First-principles data

Calculations on SnB12H12 in C2/c with r2SCAN+SOC yield a valence-band spin splitting of 0.00 meV, a spin-splitting parameter α of the valence band of 0.00 eV Å, a CB spin splitting of 0.00 meV and a spin-splitting parameter α of the conduction band of 0.00 eV Å. Calculations on CaP3 in C2/m with r2SCAN+SOC yield a valence-band spin splitting of 0.00 meV, a spin-splitting parameter α of the valence band of 0.00 eV Å, a CB spin splitting of 0.00 meV and a spin-splitting parameter α of the conduction band of 0.00 eV Å. Calculations on AcFO in R-3m with r2SCAN+SOC yield a valence-band spin splitting of 0.00 meV, a spin-splitting parameter α of the valence band of 0.00 eV Å, a CB spin splitting of 0.00 meV and a spin-splitting parameter α of the conduction band of 0.00 eV Å. With r2SCAN+SOC, we obtain for BiInO3 in R3c a valence-band spin splitting of 6 meV, a CB spin splitting of 280 meV and a spin-splitting parameter α of the conduction band of 0.97 eV Å. Calculations on As2Cu3FrK2 in R-3m with r2SCAN+SOC yield a valence-band spin splitting of 0.00 meV, a spin-splitting parameter α of the valence band of 0.00 eV Å, a CB spin splitting of 0.00 meV and a spin-splitting parameter α of the conduction band of 0.00 eV Å. With r2SCAN+SOC, we obtain for C24H10F10Hg in P-1 a valence-band spin splitting of 0.00 meV, a spin-splitting parameter α of the valence band of 0.00 eV Å, a CB spin splitting of 0.00 meV and a spin-splitting parameter α of the conduction band of 0.00 eV Å. Calculations on S2SrTe in C2/c with r2SCAN+SOC yield a valence-band spin splitting of 0.00 meV, a spin-splitting parameter α of the valence band of 0.00 eV Å, a CB spin splitting of 0.00 meV and a spin-splitting parameter α of the conduction band of 0.00 eV Å. Calculations on CaBiTaO6 in P-31c with r2SCAN+SOC yield a valence-band spin splitting of 0.00 meV, a spin-splitting parameter α of the valence band of 0.00 eV Å, a CB spin splitting of 0.00 meV and a spin-splitting parameter α of the conduction band of 0.00 eV Å. Calculations on C14H12ClN3OS in P-1 with r2SCAN+SOC yield a valence-band spin splitting of 0.00 meV, a spin-splitting parameter α of the valence band of 0.00 eV Å, a CB spin splitting of 0.00 meV and a spin-splitting parameter α of the conduction band of 0.00 eV Å. With r2SCAN+SOC, we obtain for F6GaK2Tl in R-3 a valence-band spin splitting of 0.00 meV, a spin-splitting parameter α of the valence band of 0.00 eV Å, a CB spin splitting of 0.00 meV and a spin-splitting parameter α of the conduction band of 0.00 eV Å. With r2SCAN+SOC, we obtain for AuKTe2 in P4/mbm a valence-band spin splitting of 0.00 meV, a spin-splitting parameter α of the valence band of 0.00 eV Å, a CB spin splitting of 0.00 meV and a spin-splitting parameter α of the conduction band of 0.00 eV Å. With r2SCAN+SOC, we obtain for C10H10N2O7S2Zn2 in C2/c a valence-band spin splitting of 0.00 meV, a spin-splitting parameter α of the valence band of 0.00 eV Å, a CB spin splitting of 0.00 meV and a spin-splitting parameter α of the conduction band of 0.00 eV Å. Calculations on Cl9Cs3Sc2 in R-3c with r2SCAN+SOC yield a valence-band spin splitting of 0.00 meV, a spin-splitting parameter α of the valence band of 0.00 eV Å, a CB spin splitting of 0.00 meV and a spin-splitting parameter α of the conduction band of 0.00 eV Å. With r2SCAN+SOC, we obtain for ReP4 in Pbca a valence-band spin splitting of 0.00 meV, a spin-splitting parameter α of the valence band of 0.00 eV Å, a CB spin splitting of 0.00 meV and a spin-splitting parameter α of the conduction band of 0.00 eV Å. Calculations on Rb2TlPaTe4 in P2/m with r2SCAN+SOC yield a valence-band spin splitting of 0.00 meV, a spin-splitting parameter α of the valence band of 0.00 eV Å, a CB spin splitting of 0.00 meV and a spin-splitting parameter α of the conduction band of 0.00 eV Å. Calculations on HfNI in Pmmn with r2SCAN+SOC yield a valence-band spin splitting of 0.00 meV, a spin-splitting parameter α of the valence band of 0.00 eV Å, a CB spin splitting of 0.00 meV and a spin-splitting parameter α of the conduction band of 0.00 eV Å. Calculations on Cl4Cu2KTl in I222 with r2SCAN+SOC yield a valence-band spin splitting of 0.00 meV, a CB spin splitting of 250 meV and a spin-splitting parameter α of the conduction band of 1.2 eV Å. With r2SCAN+SOC, we obtain for O3PbTi in P21/m a valence-band spin splitting of 0.00 meV, a spin-splitting parameter α of the valence band of 0.00 eV Å, a CB spin splitting of 0.00 meV and a spin-splitting parameter α of the conduction band of 0.00 eV Å. Calculations on CdCe2Cs2S6 in C2/m with r2SCAN+SOC yield a valence-band spin splitting of 0.00 meV, a spin-splitting parameter α of the valence band of 0.00 eV Å, a CB spin splitting of 0.00 meV and a spin-splitting parameter α of the conduction band of 0.00 eV Å. With r2SCAN+SOC, we obtain for MgZr(PO4)2·4H2O in P-1 a valence-band spin splitting of 0.00 meV, a spin-splitting parameter α of the valence band of 0.00 eV Å, a CB spin splitting of 0.00 meV and a spin-splitting parameter α of the conduction band of 0.00 eV Å. With r2SCAN+SOC, we obtain for Br8K3Tl5 in R-3m a valence-band spin splitting of 0.00 meV, a spin-splitting parameter α of the valence band of 0.00 eV Å, a CB spin splitting of 0.00 meV and a spin-splitting parameter α of the conduction band of 0.00 eV Å. Calculations on Cd2Cl9Cs3Sn in P-3m1 with r2SCAN+SOC yield a valence-band spin splitting of 0.00 meV, a spin-splitting parameter α of the valence band of 0.00 eV Å, a CB spin splitting of 0.00 meV and a spin-splitting parameter α of the conduction band of 0.00 eV Å. With r2SCAN+SOC, we obtain for Ca2F3H4Rb3 in Immm a valence-band spin splitting of 0.00 meV, a spin-splitting parameter α of the valence band of 0.00 eV Å, a CB spin splitting of 0.00 meV and a spin-splitting parameter α of the conduction band of 0.00 eV Å. With r2SCAN+SOC, we obtain for SSeZr in P63mc a valence-band spin splitting of 0.00 meV and a CB spin splitting of 0.00 meV.